DFT results

Within AM05, Ti4CrMoNi2 [P4/mmm] is found to have an average DOS within approximately ±0.2 eV of the Fermi level of 0.958 states/eV per atom.
SO3 [P21/c] (+6.75% shear strain between [001] and [010]) was studied in r²SCAN+D4, where its absorption edge at α = 10 μm⁻¹ equals 7.162 eV, its R at 589 nm equals 6.669 %, its refractive index at a wavelength of 589 nm equals 1.696, its extinction coefficient κ (λ = 589 nm) equals 0.000, its refractive index at a wavelength of 193 nm equals 2.013 and its extinction coefficient κ (λ = 193 nm) equals 0.001.